We ran PET-OMAD-S (machine-learned potential) on Pb on the Bi site in Ti6PdBi (Pm-3) (1-in-4 replacement) and found that its substitution energy is 0.29 eV.
We ran DFT-HSE06 on a (10-10) film of La3In2Ge (thickness: approx. 9 Å, indexing: ordered cell, substitution: Mg for outermost In) (remark: doubtful: the run may have ended in a false, metastable or unconverged electronic or spin state) and found that its calculated band gap is 0.00 eV.
We ran DFT-r2SCAN on GaBAs2 (P3m1) and found that its a is 3.697 Å and its cell parameter along the c axis is 18.35 Å.
We ran DFT-PBEsol on Ag on the Pd site in Ca6Pd2Ge (P31m) (1-in-6 replacement) and found that its substitution energy is 0.69 eV.